Calculated properties

Compound, Space group, System, Theory, Remark, Result
BaAuAl2Ge, I4mm, "As substituting for Ge, 1 in 5", r2SCAN, -, density of states within about 0.4 eV of the Fermi level 0.297 states/eV per atom
CuGa5Ti4, P4/m, -, PBEsol, without LO-TO splitting, highest zone-center phonon 279 cm-1
CaF6LaNa, P3, "Hf replacing La, 1 of 6 replaced", DD-r2SCANH, -, calculated widest gap near the Fermi level 10.66 eV; calculated gap between filled and empty levels 1.693 eV; net spin moment of the cell 1 μB; largest spin moment on one atom 0.189 μB
Mo5Nb2Ta(100) slab, I4/mmm, film thickness 11.2 Å, HSE12s, -, work function 4.5 eV
CuPt14Ta, P4/mmm, -, PET-OMat-S (machine-learned potential), -, bulk modulus 239 GPa
Mo2VSnS8, P3m1, "Sb substituting for Mo (site 1 of 2), 1 in 6", vdW-DF-cx, -, density of states within about 0.4 eV of the Fermi level 0.299 states/eV per atom; spin polarisation near the Fermi level -16.93 %; net spin moment of the cell 2.303 μB; largest spin moment on one atom 0.846 μB
CHf3N2, P-1, -, optB88-vdW, -, density of states within about 0.4 eV of the Fermi level 0.260 states/eV per atom
AsAuC2Zr4, P-6m2, -, PBEsol, -, density of states within about 0.4 eV of the Fermi level 0.540 states/eV per atom
C3Nb5W, P3m1, "neutral Nb-on-W antisite defect, simulation box of 36 atoms", r2SCAN, -, mean outward shift of the defect site's first shell of neighbours 0.029 Å; largest shift of a host atom 0.031 Å
AlCl6Fr2Na(110) slab, Fm-3m, film thickness 7.3 Å, HSE06, -, mean distance to the nearest neighbour 2.613 Å; distance between the film's outermost nuclei 6.775 Å; shortest distance between two atoms 2.223 Å
Ca2O4SrZn, Cmcm, -, MACE-MPA-0 (machine-learned potential), -, bulk modulus 95 GPa
BeZn3Se4, R3m, "(11-20) surface, 7.8 Å film", HSE06, -, mean distance to the nearest neighbour 2.328 Å; distance between the film's outermost nuclei 6.452 Å; shortest distance between two atoms 2.156 Å